r²SCAN gives the O-site N dopant in amorphous InGaZnO (In/Ga/Zn = 1/1/2) (relative to half a molecule each of N2 and O2, electron chemical potential at the CBM, O site with original nearest neighbours Ga at 1.79, 1.85 Å and Zn at 1.94 Å) (remark: a learned potential made the glass; not checked against measurements, and a related check on crystals missed; one site in one model) an E_form, charge state +1 of 5.13 eV and an E_form, charge state -1 of 3.78 eV.
r2SCAN+rVV10 gives wurtzite ZnO doped with 41.7% Ca on the cation sites (fully relaxed, single Zn28Ca20O48 SQS, single domain) (remark: this method missed its lab check; uncertain, as one strain is very soft) a piezoelectric strain constant d33 of 97.9 pm/V, a piezoelectric strain constant d31 of -37.0 pm/V and a piezoelectric strain constant d15 of -8.0 pm/V.
r²SCAN predicts that an In atom (bonded to 5 O at 2.05 to 2.19 Å) in amorphous oxide of In and Zn in the atomic ratio 5:1 (quenched sample no. 2, free of defects) (remark: such values missed their lab check, which had only other elements; a learned potential made the glass) has a ¹¹⁵In C_Q of -193 MHz and an EFG asymmetry parameter η of 0.60.
RPBE//rev-vdW-DF2 gives the splitting of Ta(N(CH3)2)(NH3) into Ta(NH3) and N(CH3)2 (all species adsorbed) on nitrogen-terminated epsilon-TaN(10-11) (remark: this method puts whole depositions too far uphill) a ΔrE for separately adsorbed species of 0.18 eV.
ωB97M-V/SMD//B3LYP-D4 gives the second transition state in the aqueous cleavage of the Si-N bond of Si(NH2)3-NHCH3 (a cluster model of SiCN) by HF with H3O⁺ (3 further explicit waters, etchant at 1 mol/L, its parts already together, associative path; at this point: 3 H transfers) a Wiberg bond order (WBO) of the silicon–nitrogen bond to the leaving group of 0.49, an IAO partial charge of the central Si of 1.73 e and an intrinsic atomic orbital (IAO) charge of the departing nitrogen of -0.64 e.
RPBE-D3//r2SCAN+rVV10 predicts that SiCl4 adsorbed on bare zinc-blende ZnS(110) (coverage 0.82 per nm², reacted: split into SiCl3 (on S and Zn) and Cl (on Zn), 1 Si-Cl bond opened) (remark: the same calculation in r2SCAN+rVV10 missed its lab check; other products may be lower) has a ΔE_ads, reactive, from the gas phase (exothermic < 0) of -0.44 eV.
r²SCAN gives a substitutional Cl impurity at the C site complexed with an interstitial H atom in 4H-SiC (4H polytype, charge +2, Cs symmetry, local vibrational mode: the highest of 3, mainly a stretch of Si-H) (remark: the structure may be metastable in r2SCAN) a deuterium isotopic shift Δν in the harmonic approximation (D substituted for the defect H) of -657.9 cm-1 and a harmonic H/D frequency ratio with the defect's H replaced by D of 1.397.
RPBE on PBEsol geometries predicts that Ni_Mo at the 71° mixed 1/2⟨111⟩ dislocation in Mo (Im-3m) (dislocation with b = 1/2⟨111⟩ lying along ⟨111⟩ in the (110) slip plane, defect–image distance 8.1 Å along the line) (remark: the same calculation in r2SCAN missed its lab check in other metals) has a defect–dislocation binding energy, positive for attraction of 1.23 eV.